Simulation summary

formula & system & functional & remark & result \\
\hline
Si–Si bond oxidation in Si(SiH$_{3}$)(OH)$_{2}$-SiH$_{3}$ (Si cluster model) by aqueous HO$_{2}$⁻ & no further explicit waters, etchant at 1 mol/L, an alternative to the lowest path found, multistep oxidation & r2SCAN-D4/SMD//B3LYP-D4 & this method missed its lab check; with so few waters the barrier may be far off & Gibbs energy barrier at 25 °C (largest rise from the reactants or any minimum reached first) 32.2 kJ/mol \\
the aqueous cleavage of the Si-Si bond of SiHF-Si on an edge of a ten-atom cage cut from silicon and capped with H, as on a (100) face (a cluster model of silicon) by HF2⁻ with NH4⁺ & 3 further explicit waters, etchant at 1 mol/L, its parts already together, associative path & PBE0-D3(BJ)/SMD//B3LYP-D4 & this method missed its lab check & Gibbs energy barrier at 25 °C (largest rise from the reactants or any minimum reached first) 67.9 kJ/mol; log10 of the Eyring rate per bond in s⁻¹ (25 °C, 1 mol/L of preassociated etchant) 0.9 \\
NH$_{3}$-assisted hydrolysis of the In–P bond in the InP cluster model In(OH)$_{2}$(H$_{2}$O)-PH$_{2}$ in aqueous solution & microsolvated by 3 additional H2O, c(etchant) = 1 mol/L, bond hydrolysis & LC-ωPBE-D3(BJ)/SMD//B3LYP-D4 & this method missed its lab check; the metal has fewer neighbors than in many solids, so may react far more easily than its film; the metal may hold too few waters; ωB97M-V's barriers on metals are below measured ones & Gibbs energy barrier at 25 °C (largest rise from the reactants or any minimum reached first, even off the path) 85.5 kJ/mol; log10 of the Eyring rate per bond in s⁻¹ (25 °C, 1 mol/L of etchant) -2.2 \\
aqueous OH⁻ etching of the Si-O bond of SiH$_{3}$-OH & associative pathway, 3 additional explicit waters, etchant concentration 1 mol/L & DLPNO-CCSD(T)/CBS//B3LYP-D4 plus ωB97M-V/SMD solvation & this method missed its lab check & Gibbs energy barrier at 25 °C (largest rise from the reactants or any minimum reached first) 55.4 kJ/mol; log10 of the Eyring rate per bond in s⁻¹ (25 °C, 1 mol/L of etchant) 3.1 \\
aqueous Si-O bond cleavage of SiF$_{3}$-OAl(OH)$_{3}$⁻ (Al silicate cluster model) by HF & associative pathway, 3 additional explicit waters, etchant concentration 1 mol/L & r2SCAN-D4/SMD//B3LYP-D4 & this method missed its lab check; the metal has fewer neighbors than in many solids, so may react far more easily than its film; the metal may hold too few waters; forms with a further bridge, which can be much lower, were left out & Gibbs energy barrier at 25 °C (largest rise from the reactants or any minimum reached first) 31.5 kJ/mol; log10 of the Eyring rate per bond in s⁻¹ (25 °C, 1 mol/L of etchant) 7.3 \\
Si–O bond cleavage in water of the SiON model cluster Si(NH$_{2}$)(OH)$_{2}$–OSiH$_{3}$ by F⁻ accompanied by NH$_{4}$⁺ & 3 more waters included explicitly, 1 mol dm⁻³ etchant with its components already associated, proceeds associatively & r2SCAN-D4/SMD//B3LYP-D4 & this method missed its lab check & Gibbs energy barrier at 25 °C (largest rise from the reactants or any minimum reached first) 58.4 kJ/mol; log10 of the Eyring rate per bond in s⁻¹ (25 °C, 1 mol/L of preassociated etchant) 2.6 \\
aqueous Si(OSiH$_{3}$)$_{2}$(OCH$_{3}$)-OSiH$_{3}$ + H$_{3}$PO$_{4}$ reaction (Si–O cleavage, SiO$_{2}$ cluster model) & 3 extra explicit H2O, [etchant] = 1 M, second alternative to the lowest path found, associative & PBE0-D3(BJ)/SMD//B3LYP-D4 & this method missed its lab check & Gibbs energy barrier at 25 °C (largest rise from the reactants or any minimum reached first) 70.6 kJ/mol \\
Ge-Si bond oxidation in an aqueous medium with ClO⁻ as the oxidant (SiGe represented by a GeH(SiH$_{3}$)(OH)-SiH$_{3}$ cluster) & alternative to the lowest reaction path found, via single-step oxidation, 3 extra explicit waters, c(etchant) = 1 mol/L & ωB97M-V/C-PCM//B3LYP-D4 & this method missed its lab check; only the oxidant's O transfer was searched, and its Cl transfer may be much faster; ωB97M-V's barriers for Ge and SiGe are far above those from measured etch rates & Gibbs energy barrier at 25 °C (largest rise from the reactants or any minimum reached first) 44.3 kJ/mol \\